Computed values

formula, symmetry, theory, result
tetragonal MgMn6SiO12, "I4_1/acd, no. 142", r2SCAN+U, number of 3d electrons per manganese atom in filled states 4.9; VBM-referenced center of mass of the occupied Mn 3d partial DOS -3.99 eV; number of 3p electrons per silicon atom in filled states 0.9; VBM-referenced center of mass of the occupied Si 3p partial DOS -6.08 eV; number of 2p electrons per oxygen atom in filled states 5.1; VBM-referenced center of mass of the occupied O 2p partial DOS -4.00 eV
monoclinic CsBiCuCl5, "C2/c, no. 15", r2SCAN+rVV10, number of 5p electrons per cesium atom in filled states 6.0; VBM-referenced center of mass of the occupied Cs 5p partial DOS -7.95 eV; number of 6s electrons per bismuth atom in filled states 2.0; VBM-referenced center of mass of the occupied Bi 6s partial DOS -10.70 eV; number of 6p electrons per bismuth atom in filled states 1.8; number of 3d electrons per copper atom in filled states 9.8
monoclinic Ce5YN6, "C2/m, no. 12", r2SCAN, number of 5d electrons per cerium atom in filled states 1.6; centre of gravity of the occupied Ce 5d states with respect to the Fermi energy -2.85 eV; number of 4f electrons per cerium atom in filled states 1.0; centre of gravity of the occupied Ce 4f states with respect to the Fermi energy -1.00 eV; number of 4d electrons per yttrium atom in filled states 1.4; centre of gravity of the occupied Y 4d states with respect to the Fermi energy -2.71 eV
monoclinic Bi2FeTiO6, "P2_1/c, no. 14", r2SCAN+U, number of 3d electrons per titanium atom in filled states 1.9; VBM-referenced center of mass of the occupied Ti 3d partial DOS -4.33 eV; number of 2p electrons per oxygen atom in filled states 5.0; VBM-referenced center of mass of the occupied O 2p partial DOS -3.66 eV